According to r2SCAN+SOC, a neutral gallium vacancy defect in GaHfPdRu (I-4m2, #119) (relative to the pure elements, supercell of 32 atoms) (remark: doubtful: it includes the strain energy of another functional's geometry) has a defect formation energy of 2.8 eV.